Within DFT-LDA, a neutral Sb-on-Sn antisite in rock-salt SnSb (Fm-3m) (32-atom cell) is found to have a density of states within about 0.4 eV of the Fermi energy of 0.479 states/eV per atom.

Within PET-OMAD-S (machine-learned potential), a (100) slab of C16 Al2Cu (5.9 Å film) is found to have a specific surface energy of 1.4 J/m².

The (10-10) surface of Pd6GeSi2 (P-62m) (11.3 Å film) was studied in optB88-vdW (remark: doubtful: it includes the strain energy of another functional's geometry), where its specific surface energy equals 1.6 J/m².

A neutral Mg-on-I antisite in CdI2-type magnesium diiodide (27-atom cell) was studied in r2SCAN meta-GGA, where its maximum local spin moment equals 0.038 Bohr magnetons.

RuCo4Si10 (C2/m) was studied in DFT-LDA, where its density of states within about 0.4 eV of the Fermi energy equals 0.425 states/eV per atom.

A neutral S vacancy (site 2 of 2) in Al4TeSeS2 (P3m1) (72-atom cell) was studied in r2SCAN+D3(BJ), where its mean radial shift ⟨Δr⟩ of the defect's first neighbours (negative if inward) equals -0.163 angstrom and its maximum atomic displacement in the host lattice equals 0.173 angstrom.

B substituting for C (next to 4 Hf, 1 Nb and 1 Ta) in HfTaNbC3 (I4mm) (16.7% B) was studied in revPBE, where its density of states within about 0.4 eV of the Fermi energy equals 0.319 states/eV per atom.

A neutral Ga-on-As antisite (next to 4 Al) in GaAl3N2As2 (R3m) (32-atom cell) was studied in BLYP, where its density of states within about 0.4 eV of the Fermi energy equals 0.142 states/eV per atom.